With PBE, we obtain for the (110) face of Au1 Pt1 (P4/mmm) (10.1 Å film) a γ_surf of 1.32 J/m^2.

Calculations on the (11-20) face of C1 Ta1 Ti1 (R3m) (6.2 Å film) with PBE (remark: doubtful: it includes the strain energy of another functional's geometry) yield a γ_surf of 3.34 J/m^2.

Calculations on the (010) face of Ag1 Hf1 Rb1 Te3 (P2_1/m) (4.2 Å film) with PET-OMat-S (machine-learned potential) yield a γ_surf of 0.15 J/m^2.

With PET-MAD-S 1.6 (machine-learned potential), we obtain for the (11-20) face of Pd1 Pt1 Te2 (R3m) (8.0 Å film) a γ_surf of 0.67 J/m^2.

With WC, we obtain for the (001) face of FeSi-type RuGe (12.0 Å film) (remark: doubtful: it includes the strain energy of another functional's geometry) a γ_surf of 1.84 J/m^2.

Calculations on the (100) face of ordered Ga0.2Al0.8Sb (Imm2) (4.4 Å film) with PBEsol yield a γ_surf of 0.53 J/m^2.

With PET-OMAD-S (machine-learned potential), we obtain for the (110) face of chalcopyrite copper gallium diselenide (8.0 Å film) a γ_surf of 0.39 J/m^2.

With PBEsol, we obtain for the (100) surface of GeSiO4 (Pmn21) (5.6 Å film) a γ_surf of 1.28 J/m^2.

Calculations on the (11-20) face of Cd1 Pb1 Sn1 Te3 (P3m1) (6.6 Å film) with r²SCAN (remark: doubtful: the cell's symmetry or starting geometry may have kept it from a lower structure) yield a γ_surf of 0.35 J/m^2.

Calculations on the (10-10) face of Al3 Cu2 (P-3m1) (14.4 Å film) with MACE-MPA-0 (machine-learned potential) yield a γ_surf of 1.30 J/m^2.

With r²SCAN, we obtain for the (100) face of Pt1 Ru3 (Imm2) (8.1 Å film) a γ_surf of 3.10 J/m^2.

With PET-OMAD-S (machine-learned potential), we obtain for the (100) surface of Ni3Sn (Pmmn) (6.3 Å film) a γ_surf of 1.56 J/m^2.

With PBE, we obtain for the (11-20) face of Mg1 Pb1 S1 Se1 (R3m) (4.0 Å film) a γ_surf of 0.19 J/m^2.

Calculations on the (100) face of Ge1 O4 Ti1 (Cmmm) (13.0 Å film) with PBE yield a γ_surf of 0.44 J/m^2.

With PET-OMAD-S (machine-learned potential), we obtain for the (110) surface of InGaP2 (Pmn21) (10.7 Å film) a γ_surf of 0.98 J/m^2.

With PBEsol, we obtain for the (11-20) face of θ-tantalum nitride (7.3 Å film) a γ_surf of 3.46 J/m^2.